When Zr on Si's site in amorphous SiO2 (mean over sites) is calculated with DFT-HSE06 (remark: this method failed its lab check; a learned potential made the glass; HSE06 spreads holes too much in silica), the charge-state transition level (+/0) referenced to the VBM is 0.08 eV, the charge-state transition level (+/0) under the CBM is 7.41 eV, the charge-state transition level (0/−) referenced to the VBM is 7.13 eV and the charge-state transition level (0/−) under the CBM is 0.36 eV.
We ran DFT-HSE06 on aluminum-site platinum in amorphous Zr₁₈.₁₈Al₁₈.₁₈O₆₃.₆₄ (at.%) (averaged over sites) (remark: this method failed its lab check; a learned potential made the glass) and found that its charge-state transition level (2−/3−) referenced to the VBM is 3.68 eV, its charge-state transition level (2−/3−) under the CBM is 1.59 eV, its charge-state transition level (+/−) referenced to the VBM is 2.24 eV, its charge-state transition level (+/−) under the CBM is 3.03 eV, its charge-state transition level (−/3−) referenced to the VBM is 3.92 eV and its charge-state transition level (−/3−) under the CBM is 1.36 eV.